Calculated properties

Formula & Symmetry & System & Functional & Remark & Result \\
\hline
HfB2 & P6/mmm & dissolved Sn, rich limits set by the pure elements or spontaneous vacancies, ignoring other compounds & r2SCAN & this method missed its lab check; may not be converged with the cell's size; this route is in doubt & Hf-rich equilibrium activation enthalpy of diffusion via V_Hf, with its most stable site as the zero of energy 10.45 eV; equilibrium Ea for Hf-vacancy-assisted diffusion from the ground-state site, B-rich 6.47 eV \\
the aqueous conversion of [Hf(C7H3NO4)(OH)2(H2O)2] (pentagonal bipyramidal, singlet, ligand bound by 2 carboxyl O and 1 ring N) to [Hf(C7H3NO4)(OH)2(H2O)] (octahedral, singlet, ligand bound by 2 carboxyl O and 1 ring N) & - & balanced by liquid water; ligand, in any protonation state: dipicolinate & r2SCAN-D4/SMD//B3LYP-D4 with no outer waters & not checked against measurements & standard Gibbs energy change (ΔG°, 25 °C) 21.6 kJ mol⁻¹ \\
amorphous mixed oxide of indium, gallium and zinc in the atomic proportions 5:1:6 & - & H atom (neighbours Zn at 1.72 Å (which has 3 O), Zn at 1.79 Å (3 O); nearest O at 2.59 and 2.70 Å) at an O vacancy holding one H (charge 0; as H on metal; the missing O was bonded to 1 In, 1 Ga and 2 Zn; nearest metals Ga at 1.6 Å, In at 2.0 Å, Zn at 2.6 Å, Zn at 2.7 Å and Zn at 2.7 Å) & HSE06 on r2SCAN geometries & a learned potential made the glass; it may ionize in a larger cell; this form is never the stable one in HSE06 & s-orbital spin population in the atom's PAW sphere 0.026 electrons \\
amorphous In2O3 & - & In atom (bonded to 5 O; to 6 O without the defect; 2.34 Å from the defect) at interstitial H (charge -1; as a hydroxyl; nearest metals In at 2.3 Å, In at 2.6 Å, In at 2.7 Å, In at 2.9 Å and In at 3.0 Å) & LAK on r2SCAN geometries & such values missed their lab check, which had only other elements; a learned potential made the glass; metals trap two of the electrons, and in HSE06 such forms are almost never as stable as charge +1; includes a lasting rearrangement of the glass; the sign means little, as η is near 1 & ¹¹⁵In C_Q 157 MHz \\
P63mc 4H-SiC with 1.56% substitution of Si by Zn (7.6×10²⁰ cm⁻³) & - & periodic array of neutral dopants, site beside 4 C (hexagonal), at the undoped r2SCAN lattice, a competing form, moved to the site beside 4 C (quasi-cubic), site symmetry 3m & r2SCAN & not checked against measurements & E_rel vs. the preferred configuration of 3m site symmetry 0.11 eV; mean NN distance dNN of Zn 2.034 Å; shortest bond length around Zn 2.003 Å; largest distance from Zn to a nearest neighbor 2.044 Å; magnitude of the Zn off-centring from the lattice site 0.04 Å \\
HfZrO4 & Pc & C on O's site next to Ti on Hf's site, an ordered alloy, in its lowest form at each charge & DD-r2SCAN & not checked against measurements & min eig(Pij), elastic dipole tensor, q = +2, EF − E_VBM = 0 (positive for expansion) -5.8 eV; P2 (principal elastic dipole components ordered P1 ≤ P2 ≤ P3, positive = expansive), q = +2, EF = E_VBM 0.2 eV; elastic dipole tensor, max. principal value (q = +2, EF at VBM, > 0 for expansion) 4.9 eV \\
amorphous InGaZnO4 (a-InGaZnO4) & - & O atom (neighbours Ga at 1.89 Å (which has 4 O), Zn at 1.91 Å (3 O), Zn at 2.09 Å (4 O), In at 2.33 Å (4 O); 3.5 Å from the defect) at an O vacancy holding one H (charge -1; as H on metal; the missing O was bonded to 3 In; nearest metals In at 1.7 Å, In at 1.8 Å, In at 2.2 Å, Zn at 3.1 Å and In at 3.2 Å) & LAK ΔSCF on r2SCAN geometries & not checked against measurements; a learned potential made the glass; it may ionize in a larger cell; metals trap two of the electrons, and in HSE06 such forms are almost never as stable as charge +1; without the cell's charged background, about 0.2 eV higher per unit of positive charge & O 1s core-level binding energy shift relative to the O average in the defect-free film 0.25 eV \\
reaction Co(EtCp)2* → Co(EtCp)* + (EtCp)* on Si-terminated CoSi2(111) precovered with 4.7 I per nm² & - & surface cell area 1.49 nm² & RPBE//rev-vdW-DF2 & DFT didn't follow the whole path & transition-state energy relative to the gas-phase reactant 2.91 eV \\
Cd-doped AlSb (F-43m, 6.25% of Al sites substituted, 1.1×10²¹ cm⁻³) & - & periodically repeated neutral impurity, at the pure host's r2SCAN+rVV10 lattice constants, SOC not included & HSE06 on r2SCAN geometries & this method missed its lab check & calculated bandgap shift of the undoped host with the same number of holes and a uniform compensating background 0.010 eV; optical mass m_opt with the acceptors replaced by host atoms and jellium at the same hole count 0.437 m_e; unscreened intraband plasma energy ħω_p of the undoped host cell charged with an equal number of holes in jellium 1.84 eV \\
cubic C (carbon) & Fd-3m & S at a substitutional site (SC), S = 1/2 center, net charge +1, symmetry ~C3v & r2SCAN on HSE06 geometries & - & net spin magnetization summed over all C sites 0.64 electrons; net spin magnetization summed over all S sites 0.36 electrons \\
MgO (magnesium oxide) & - & substitutional Co on the Mg site (CoMg), charge 0, spin 3/2, about D2h symmetry, nucleus: O with 5 Mg at 2.08 to 2.10 Å and 1 Co at 2.13 Å, 2.13 Å from the atom with the most spin, mean of 4 alike & r2SCAN on HSE06 geometries & - & ¹⁷O quadrupole coupling constant -1.23 MHz; net unpaired spin inside the atomic Voronoi polyhedron 0.050 electrons \\
a-HfO2/1L-WS2 heterostructure & - & O atom (bonded to 3 Hf at 1.97 to 2.20 Å; 2.1 Å from the defect's centre; 3.3 Å into the amorphous HfO2 from the interface) at an O vacancy (charge 0; 4.2 Å into the amorphous HfO2 from the interface) in a stack & PBEsol ΔSCF on HSE06+D3(BJ) geometries & atoms' shifts narrowly missed their lab check; one small model of the interface & O 1s core-level shift with respect to the mean binding energy in the interior of a-HfO2 without the defect 0.17 eV; O 1s initial-state shift with respect to the average binding energy in the interior of the amorphous HfO2 without the defect 0.24 eV; O 1s final-state shift, referenced to the mean peak position in the interior of the pristine amorphous HfO2 -0.07 eV \\
orthorhombic HfO2 (hafnium oxide) & Pca2_1 & complex formed by substitutional Y on the Hf site and an O vacancy (YHf–VO), lowest-energy structure taken separately for each charge & HSE06 & not checked against measurements & relaxation volume at charge -1, Fermi level at the top of the valence band 4.8 Å3; relaxation volume ΔV_rel of the -1 charge state, Fermi energy at the conduction band edge 3.4 Å3; ∂E^f/∂ε_biax, (001) plane, tensile ε > 0, q = -1, EF = VBM -101 meV/%; linear coefficient of E_f(ε) for uniaxial stress in the [100] direction, ε > 0 in tension, charge state -1, εF at the VBM -2 meV/% \\
clean β-Si3N4(0001) surface & - & C atom (bonded to 3 H and N; C-N 1.49 Å) of intact adsorbed Zr(NEtMe)4, 0.67 nm⁻² coverage & PBEsol ΔSCF on r2SCAN+rVV10 geometries & not checked against measurements; the surface is metastable, as it has a lower form; partly dissociated, with a bond stretched by over 18% & C 1s core-level shift (CLS) vs. gas-phase Zr(NEtMe)4 C bonded to 3 H and N, mean of 4 alike atoms -0.31 eV \\
Nb(110) slab, initially bare, with F surface coverage of 3.3 atoms per square nanometre & - & reaction F(g) → F(surface), 0.92 nm² surface cell & r2SCAN+rVV10 & this method missed its lab check & average ΔE of reaction over the coverage range from zero to the present coverage -6.01 eV \\
H segregated at the Σ5 (310)[001] symmetric tilt grain boundary in fcc Al & - & lowest-energy interstitial site, one solute atom per 1.01 nm² & r2SCAN & this method missed its lab check & energy of the segregated solute minus that of the solute on an interstitial site in bulk Al -0.37 eV \\